Pb2Sb2O4BrCl (space group Amm2) (+0.8% uniaxial strain along [001]) was studied in r2SCAN meta-GGA, where its lattice constant a equals 5.474 Å, its lattice constant b equals 5.657 Å, its length of lattice vector c equals 12.72 Å, its ρ_calc equals 7.060 g/cc, its mean nearest-neighbour (NN) spacing equals 2.408 Å and its shortest Cl–neighbor distance in the first coordination shell equals 3.171 Å.
Within DFT (PBEsol), YTiMoIr2 (space group I-4m2) is found to have a lowest Γ-point phonon frequency excluding acoustic modes (imaginary reported as negative) of 112.9 cm⁻¹, an ab-plane electron-phonon resistivity at 300 K of 23.39 μΩ·cm, a phonon contribution to the c-axis resistivity at 300 K of 40.84 μΩ·cm, an EPC constant λ of 0.396 and a 300 K electron mean free path of 5.801 nm.
GeSi4C5 (space group I-4m2) (on the lattice of SnSi4C5) was studied in r2SCAN meta-GGA, where its mean nearest-neighbour (NN) spacing equals 1.938 Å and its mean bond length between the Ge site and its 4 nearest neighbours equals 1.998 Å.
orthorhombic Cu2PbTe3 (space group Imm2) (in the Cu2SnTe3 lattice) was studied in r2SCAN meta-GGA (remark: without LO-TO splitting), where its ω_max(Γ) equals 185 cm⁻¹.
trigonal CaZnSbH (space group P3m1) was studied in AFQMC, where its energy of cohesion equals 2.701 eV per atom.
hexagonal TaMoInC (space group P-6m2) was studied in HSE06 hybrid DFT (remark: without LO-TO splitting), where its ω_max(Γ) equals 682 cm⁻¹.
cubic PtRhAl2 (space group Fm-3m) was studied in TM, where its formation energy from the elements equals -0.96 eV per atom.
orthorhombic YTi3 (space group Cmcm) was studied in r2SCAN+SOC, where its volume per atom equals 20.4 Å^3/atom.
Within DFT (PBEsol), L12 Fe3Ga (space group Pm-3m) (+1% isotropic strain within the (001) plane) is found to have a calculated energy gap of 0.00 eV.
orthorhombic Y2NiAg (space group Amm2) (under +4.5% shear between [001] and [100]) was studied in r2SCAN meta-GGA, where its lowest Γ-point phonon frequency excluding acoustic modes (imaginary reported as negative) equals 93.93 cm⁻¹.
Within PET-OMat-S (machine-learned potential), tetragonal Pt3RhCu2Al6 (space group I4mm) (+2% isotropic strain within the (001) plane) is found to have a volume per atom of 14.3 Å^3/atom.
hexagonal TeAsI (space group P63mc) was studied in HSE06+D3 (remark: without LO-TO splitting), where its ω_max(Γ) equals 231 cm⁻¹.
Within r2SCAN meta-GGA, rhombohedral MgLaCu2 (space group R-3m) is found to have an electron-phonon resistivity at 300 K of 26.5 μΩ·cm.
tetragonal ordered In0.75Ga0.25N (space group P-4m2) was studied in DFT-LDA, where its formation energy from the elements equals -0.31 eV per atom.
BaAg2O2 (space group I41/amd) was studied in DD-RSH-CAM, where its calculated minimum direct band gap equals 3.743 eV.
Within PET-OMat-S (machine-learned potential), Ni2Ge (space group P63/mmc) (+1% biaxial strain in the (11-20) plane) is found to have a lowest Γ-point phonon frequency excluding acoustic modes (imaginary reported as negative) of 89.55 cm⁻¹.